Calculated properties

## In2Al5As4Bi3 (space group R3m)
PET-MAD-S 1.6 (machine-learned potential) results
K0: 53 GPa